DFT results

crystal & symmetry & case & functional & result \\
\hline
C$_{10}$H$_{16}$ClNO$_{4}$ & P2$_{1}$/m & - & r2SCAN+rVV10 & formation energy from the elements -0.17 eV/atom \\
YScF6 & Fm-3m & - & r2SCAN & band gap pressure coefficient 67.9 meV/GPa; calculated V(dE_g/dV) -5.91 eV; calculated direct band gap deformation potential ∂E$_{g}$,dir/∂ln V -5.91 eV; bulk modulus 87.0 GPa \\
MnHCl$_{3}$ & #2 & - & r2SCAN+U+rVV10 & distance between the nearest hydrogen and chlorine atoms 1.33 Å; distance between the nearest manganese and chlorine atoms 2.47 Å \\
MnSn$_{2}$ & Fddd & - & r2SCAN & size of the spin moment per manganese atom with spin-orbit interaction included 3.47 μ_B \\
Sr2Rh5As4 & Fmmm & - & r2SCAN & distance between the nearest rhodium and arsenic atoms 2.46 Å; distance between the nearest strontium and arsenic atoms 3.28 Å \\
Cl$_{3}$Lu$_{2}$N & C2/m & - & r2SCAN+rVV10 & distance between the nearest lutetium and nitrogen atoms 2.17 Å; distance between the nearest lutetium and chlorine atoms 2.68 Å \\
AlCuTa & Amm2 & - & r2SCAN & density of states at the Fermi energy including spin-orbit interaction 0.40 per eV per atom; SOC-corrected cohesive energy 5.30 eV/atom \\
AgAuF3 & Pmmn & - & r2SCAN shifted to the HSE06 gap & zero-frequency electronic refractive index 3.01; ion-clamped dielectric constant 9.04; zero-frequency electronic birefringence Δn(0) 2.584; optical birefringence at 589 nm 12.913; photon energy hν at the 1 per micron onset of direct absorption 2.08 eV; calculated blueshift of the absorption onset from the bandgap 0.17 eV \\
Ba$_{7}$Bi$_{2}$InO$_{2}$ & I4/mmm & - & r2SCAN+rVV10 & n(Bi 6s) per atom summed over filled states 1.8; mean energy of the filled bismuth 6s states measured from the Fermi level -10.22 eV; n(Bi 6p) per atom summed over filled states 4.8; mean energy of the filled bismuth 6p states measured from the Fermi level -1.75 eV; n(O 2p) per atom summed over filled states 5.3; mean energy of the filled oxygen 2p states measured from the Fermi level -3.62 eV \\
ZnCrPuO6 & P-31c & - & r2SCAN+U & electric field gradient V$_{zz}$ at Zn 0.074 ×10²¹ V/m²; EFG asymmetry (Zn) 0.00; Zn quadrupolar coupling constant C$_{Q}$ (absolute value) 0.218 MHz; highest pure quadrupole resonance frequency of zinc 0.065 MHz; electric field gradient V$_{zz}$ at Cr -0.052 ×10²¹ V/m²; EFG asymmetry (Cr) 0.00 \\
cubic B$_{7}$ClMn$_{3}$O$_{13}$ & - & - & r2SCAN+U & ⟨V$_{Bader}$⟩(Mn) 11.6 Å³; ⟨V$_{Bader}$⟩(B) 1.2 Å³; ⟨V$_{Bader}$⟩(O) 12.1 Å³; ⟨V$_{Bader}$⟩(Cl) 30.3 Å³ \\
MnNbO$_{6}$Zr & P4$_{2}$nm & - & r2SCAN+U & mean atoms-in-molecules (AIM) charge on Mn 1.90 e; mean atoms-in-molecules (AIM) charge on Zr 2.70 e; mean atoms-in-molecules (AIM) charge on Nb 2.89 e; mean atoms-in-molecules (AIM) charge on O -1.25 e \\
Br$_{12}$Ca$_{5}$Mg & C2/m & - & HSE06 & calculated band gap with SOC 5.55 eV \\
Cu$_{5}$La$_{2}$Pd & Cmcm & - & r2SCAN & minimum Cu–Cu interatomic distance 2.39 Å; distance between the nearest palladium and copper atoms 2.60 Å; distance between the nearest lanthanum and copper atoms 2.96 Å \\
LaN$_{2}$Th & R-3m & - & r2SCAN & mean atoms-in-molecules (AIM) charge on La 1.58 e; mean atoms-in-molecules (AIM) charge on Th 2.19 e; mean atoms-in-molecules (AIM) charge on N -1.88 e \\
GaNi$_{9}$Zn$_{2}$ & P4/mmm & - & r2SCAN & ρλ figure of merit along the worst transport axis 12.4 ×10⁻¹⁶ Ω m²; current spin polarization 26 % \\
Ir$_{2}$RhSn$_{3}$Y$_{3}$ & P-62m & Mössbauer hyperfine parameters of 119Sn & r2SCAN & Sn isomer shift relative to CaSnO$_{3}$ or SnO$_{2}$ 1.66 mm/s; electric quadrupole splitting at the tin nucleus 0.48 mm/s; electric field gradient V$_{zz}$ at Sn -5.54 ×10²¹ V/m²; EFG asymmetry (Sn) 0.53 \\
C$_{7}$H$_{14}$AgF$_{3}$O$_{3}$S$_{4}$Si & P2$_{1}$ & - & r2SCAN+rVV10 & formation energy from the elements -0.49 eV/atom \\
Na2Np2O7 & P21/c & - & r2SCAN+U & size of the spin moment per neptunium atom with spin-orbit interaction included 0.79 μ_B \\
CoCs$_{2}$H$_{6}$Na & P-3m1 & - & r2SCAN & formation energy from the elements -0.30 eV/atom \\
NiCu6 & R-3m & - & r2SCAN & formation energy from the elements 0.05 eV/atom \\
MoTaV & P4/nmm & - & r2SCAN & ⟨V$_{Bader}$⟩(Ta) 16.4 Å³; ⟨V$_{Bader}$⟩(V) 12.2 Å³; ⟨V$_{Bader}$⟩(Mo) 18.2 Å³ \\
CsV3[BP2O8(OH)2]2·2H2O & C2/m & - & r2SCAN+U & hole effective mass along c 3.2 m₀ \\
Ba$_{3}$O$_{9}$Os$_{2}$Sr & P-3m1 & - & r2SCAN & distance between the nearest osmium and oxygen atoms 1.90 Å; distance between the nearest strontium and oxygen atoms 2.35 Å; distance between the nearest barium and oxygen atoms 2.90 Å \\